First-principles data

At the r2SCAN+rVV10 level, C10H12Cl2N2 (P2_1/c) shows a mean electron effective mass of 4.30 electron masses.

At the r²SCAN level, Ba2SrZn9 intermetallic (R-3m) shows a permittivity at 633 nm (ε1) of -3.5 and a permittivity at 633 nm (ε2) of 18.